Task: estimate the PBEsol result for monoclinic Ba3SrZn2O6 (C2) (remark: doubtful).
Answer: orientationally averaged effective hole mass (harmonic average) 1.527 m0

Task: estimate the PBEsol result for Mn2InGa (P4/mmm).
Answer: lowest q = 0 optical phonon frequency ν_opt (minus sign if imaginary) 126.4 cm-1

Task: estimate the r²SCAN+rVV10 result for Pb4ZnSe3Te2 (R-3m).
Answer: orientationally averaged effective hole mass (harmonic average) 0.157 m0

Task: estimate the r2SCAN result for Mn3Co4Sn (P4/mmm).
Answer: E_form -0.10 eV per atom

Q: What does HSE06 give for monoclinic CrRu2Rh6 (C2/m)?
A: The computed band-gap energy is 0.00 eV.

Q: What does r2SCAN give for trigonal NiAg2Al3 (P3m1)?
A: The DOS near E_F (about ±0.2 eV) is 0.368 states/eV per atom.

Q: What does r2SCAN give for FePtPd3Mn3 (Pmm2) (remark: not the ground state)?
A: The DOS near E_F (about ±0.2 eV) is 0.548 states/eV per atom, the spin polarization P close to the Fermi level is -47.92 % and the largest single-site spin moment (m_max) is 4.085 μB.

Task: estimate the PBEsol result for hexagonal Mn4HgGaC2 (P-6m2).
Answer: mean atomic volume 11.5 Å^3/atom

Q: What does MACE-MPA-0 (machine-learned potential) give for BaRh2Sn (P63/mmc)?
A: The E_form is -0.45 eV per atom.

Q: What does v2-sregTM give for FeAuSb4 (P2/m) (+3% biaxial strain in the (001) plane, other dimensions held)?
A: The DOS near E_F (about ±0.2 eV) is 0.586 states/eV per atom.

Task: estimate the WC result for rhombohedral CdMoF6 (R-3) (-0.8% (0001) biaxial strain).
Answer: largest single-site spin moment (m_max) 1.544 μB, strain energy per atom 0.141 meV/atom and direction-averaged in-plane stress σ_ip (positive for tension) -0.191 GPa

Q: What does WC give for cubic CrPd12 (Im-3) (remark: not the ground state)?
A: The DOS near E_F (about ±0.4 eV) is 1.438 states/eV per atom, the spin polarization P close to the Fermi level is 20.67 % and the largest single-site spin moment (m_max) is 1.687 μB.

Task: estimate the SevenNet-l3i5 (machine-learned potential) result for hexagonal PtCu6Ge (P-6m2) (remark: without LO-TO splitting).
Answer: highest-frequency Γ mode without LO–TO splitting 230 cm-1

Q: What does SOGGA11 give for cubic TiCuPtAl (F-43m)?
A: The mean atomic volume is 14.8 Å^3/atom.

Task: estimate the LDA result for CoNi4Ag3 (Cmmm).
Answer: E_form 0.29 eV per atom

Q: What does PBEsol give for tetragonal KMgAsO4 (I-4)?
A: The low-frequency dielectric constant is 5.4.